Simulation summary

Al8ZnPt4Ni6Ti (I-4, #82) | PBEsol | shear modulus: 49 GPa | Young's modulus: 134 GPa
Nb15Ta3BiSb10HTe31 (Cm, #8), ISPIN = 1 | r2SCAN+rVV10 | density: 8.41 g/cm³ | cohesive energy: 4.32 eV/atom